Calculated properties

## cobalt distannide (101) surface (I4/mcm), t$_{film}$ = 8.3 Å
MACE-MPA-0 (machine-learned potential) results
surface energy σ: 0.79 J/m2

## L11 PtCu (R-3m)
AM05 results
remark: doubtful: it includes the strain energy of another functional's geometry
heat of formation: -0.13 eV atom⁻¹

## molybdenum sulfide selenide (P$\bar{3}$m1), neutral Mo vacancy (next to 6 Se), 36-atom simulation cell
rev-vdW-DF2 results
remark: doubtful
total spin magnetic moment of the cell: 0.138 μB
max. atomic spin moment m$_{s}$: 0.015 μB

## SnCd$_{2}$F$_{6}$ (I4/mmm)
GGA-PBE results
heat of formation: -2.17 eV atom⁻¹